| compound | symmetry | case | functional | remark | calculated band gap [eV] | lab value |
|---|---|---|---|---|---|---|
| Al2SnSe | #122 | +2% biaxial strain parallel to (110) | M08-SO | - | 3.07 | - |
| Nb2PtSi2 | #71 | - | HSE06 | - | 0.00 | - |
| CdHgZn2S4 | R3m | - | PBEsol | - | 0.60 | - |
| iodine(III) fluoride (IF3) | #36 | at p = 4 GPa | r²SCAN+D3(BJ) | doubtful: it relaxed to a cell whose proportions differ from the given one's by over 8% | 1.72 | - |
| VRe | #221 | - | GW (G0W0@PBE) | - | 0.00 | - |
| MgYPd2 | P4/mmm | - | HSEsol | - | 0.00 | - |
| MgSc2GeO6 | #164 | -1.6% biaxial strain parallel to (0001) | HSE06 | - | 1.20 | - |
| MgYCo4 | F-43m | - | rVV10 | - | 0.00 | - |
| NbCoMo4 | #35 | +1.6% biaxial strain parallel to (001) | SCAN | - | 0.00 | - |
| lithium tetrathioantimonate (Li3SbS4) | #215 | +1% biaxial strain parallel to (001) | HISS | - | 2.74 | - |
| Re2CoGa | #216 | lattice fixed to that of Mn2CoGa | PBEsol+SOC | - | 0.00 | - |
| chalcopyrite copper thiogallate | - | - | LDA | - | 0.89 | band gap = 2.4 eV (chalcopyrite, direct) |